First-principles data

We ran HSE on VCaO$_2$ (R-3m) and found that its theoretical electronic band gap is 3.20 eV. When Er$_2$BaSe$_4$ (Pnma) is calculated with HSE (remark: 4f levels left out), the theoretical electronic band gap is 2.10 eV. When CNS$_2$F$_5$ (P-1) is calculated with DD-RSH-CAM, the theoretical electronic band gap is 7.02 eV. We ran HSE on Ca$_9$Ge$_3$O$_2$ (P-3m1) and found that its theoretical electronic band gap is 0.69 eV. We ran HSE on GdNaO$_2$ (R-3m) and found that its theoretical electronic band gap is 5.60 eV. We ran G0W0 with spin-orbit coupling on BaGe7N10 (Pc) and found that its theoretical electronic band gap is 4.16 eV. When TiNaRbO$_3$ (C2/c) is calculated with HSE, the theoretical electronic band gap is 5.32 eV. We ran HSE on TcSi$_{23}$O$_{48}$ (P1) and found that its theoretical electronic band gap is 2.85 eV. We ran HSE on Mo$_2$HfO$_8$ (P-31c) and found that its theoretical electronic band gap is 4.67 eV. We ran HSE on Sr2Ti3O8 (C2/m) and found that its theoretical electronic band gap is 4.49 eV. We ran r²SCAN on HgY$_4$S$_2$ (Cmcm) and found that its theoretical electronic band gap is 0.00 eV. When chalcopyrite GaCuTe$_2$ is calculated with DD-r2SCANH with spin-orbit coupling, the theoretical electronic band gap is 0.99 eV. As measured, it has a band gap of 1.18 eV (chalcopyrite).